Calculated properties

initially adsorbate-free monoclinic HfO₂(1̄11) after uptake of 3.1 HF per nm², 1.31 nm² cell by r²SCAN+rVV10 (remark: a rebuilt layer, which a real surface needn't reach; from a provisional projection) => F-Hf ICOHP (avg.), added F attached to 1 Hf -6.20 eV, ⟨ICOBI⟩(F–Hf), added F, CN_Hf = 1 0.70